Simulation summary

Formula & Symmetry & System & Method & Remark & Maximum zone-center phonon frequency (no LO-TO splitting) [cm-1] \\
\hline
cubic NiGaAl & F$\bar{4}$3m & constrained to the CuGaAl lattice & r2SCAN & without LO-TO splitting & 261 \\